Calculations on Ag at the Σ7 (321)[-111] symmetric tilt grain boundary in bcc Mo (one solute atom per 0.93 nm²) with GGA-PBEsol (remark: the same calculation in r2SCAN missed its lab check) yield an energy change on moving the solute from a substitutional site in bulk Mo to the most stable segregation site of -0.76 eV. Calculations on Ru at the coincidence interface of Mo(110) with β-Si3N4(0001) (substituting on the most compressed Mo site, one solute atom per 1.05 nm², matched at 15:2 surface cells, rotated by 19.5°, Si3N4 strained by 3.6% and 1.5%) with r2SCAN meta-GGA (remark: not checked against measurements; an idealized interface, with no sites tried inside the Si3N4) yield an energy of the segregated solute minus that of the solute on a substitutional site in bulk Mo of 0.10 eV. Calculations on Nb at the coincidence boundary between Mo (110) and TiN (001) (1 solute per 0.84 nm², 12:10 surface unit cell match, twist angle 26.2°, TiN strain -1.9% and -4.1%) with RPBE (remark: not checked against measurements; an idealized interface, with no sites tried inside the TiN) yield an energy change on moving the solute from a substitutional site in bulk Mo to the most stable segregation site of -0.21 eV. With r2SCAN meta-GGA, we obtain for titanium at the coincidence-lattice interface of molybdenum (110) with the oxygen-terminated (0001) face of α-quartz SiO<sub>2</sub> (solute on an Mo site, 0.9 Å from the interface, 1.19 nm²/solute, 17:6 matched surface cells, rotated 4.7°, SiO<sub>2</sub> strained by -0.9%/-4.3%) (remark: not checked against measurements; an idealized interface, with no sites tried inside the SiO2; the partner has distorted) an energy of the segregated solute minus that of the solute on a substitutional site in bulk Mo of -0.88 eV.